crystal; space group; functional; result
AgGaSi2P4; Pc; r²SCAN+rVV10; bulk modulus K 96 GPa
ordered Hf0.5Zr0.5Ru; #225; r2SCAN; "modulus of elasticity in shear 99 GPa; elastic modulus (E) 256 GPa"